Calculated properties

compound; method; remark; separation work [J/m2]
molybdenum phosphide (10-10) [P-6m2]/LaCuO2(01-12) [R-3m]; r²SCAN+rVV10; this method failed a lab check: work of separation; 1.30